DFT results

We ran DFT (PBEsol) on bismuth replacing tellurium in Zn4Se3Te (space group Amm2) (1/4 substitution) and found that its substitution energy is 2.0 eV.
When cadmium replacing silicon in silicon(IV) oxide (space group I-42d) (1/16 substitution) is calculated with PBEsol+D3(BJ) (remark: doubtful: it includes the strain energy of another functional's geometry), the substitution energy is 10.7 eV.
We ran DFT (PBEsol) on Au substituting for Co in TaCoNiSi3 (space group R3m) (1 in 4) and found that its substitution energy is 2.3 eV.
We ran HSE06 hybrid DFT on lead replacing chromium in Cr3Ge (space group Pm-3n) (1/24 substitution) (remark: doubtful: it includes the strain energy of another functional's geometry) and found that its substitution energy is 4.5 eV.